crystal & symmetry & theory & remark & mixing energy relative to GaF3 and AlF3 in the R-3c structure [meV per atom] \\
\hline
AlGaF6 & R-3 & WC & doubtful: it includes the strain energy of another functional's geometry & 5.547 \\